pristine monoclinic ZrO<sub>2</sub>(-111), surface Zr atom (bonded to 7 O, and to S of the adsorbate; 1.5 Å below the adsorbate-free surface's top heavy atom) beside reacted MeSH (split into CH3S (on Zr) and H (on O)), adsorption density 0.75 nm⁻² by r²SCAN+rVV10 (remark: other products may be lower) -> shortest bond length Zr-O 2.06 Å, longest bond length Zr-O 2.30 Å, bond length Zr-S (to the adsorbate) 3.06 Å